* β-Si3N4 (space group P63/m), C on Si's site next to a vacancy of N, on the N site with 3 Si neighbours at a mean 1.74 Å, net spin 0 μB at charge -1 and 1 μB at charge -2, in a metastable form at charge -2: DD-r2SCAN (remark: such values missed their lab check) vertical photoionization energy (electron release from charge -2) 1.95 eV, vertical emission energy if radiative (hole capture at charge -2) 5.00 eV, vertical photoionization energy (hole release from charge -1) 6.93 eV
* m-hafnium oxide, fluorine–lutetium defect pair ($\mathrm{F_{O}}$–$\mathrm{Lu_{Hf}}$), on the O site with 3 Hf neighbours at a mean 2.08 Å, net spin 0 μB at charge 0 and 1 μB at charge -1: r²SCAN (remark: depends on the cell's size; one charge would lose its carrier to a band; such energies were too low in their lab check) vertical photoionization energy (electron release from charge -1) 0.61 eV
* alpha-gallium nitride, arsenic–vacancy defect pair ($\mathrm{As_{N}}$–$\mathrm{V_{N}}$), net spin 1 μB at charge 0 and 0 μB at charge -1: HISS (remark: such values missed their lab check) vertical photoionization energy (electron release from charge -1) 1.60 eV, vertical emission energy if radiative (hole capture at charge -1) 2.46 eV, vertical photoionization energy (hole release from charge 0) 4.04 eV
* bixbyite indium oxide, rhenium-for-indium substitution, on the In site with 6 O neighbours at a mean 2.18 Å, net spin 2 μB at charge +2 and 3 μB at charge +1, in a metastable form at charge +2: HSE06 (remark: such energies were too low in their lab check) vertical photoionization energy (electron release from charge +1) 1.71 eV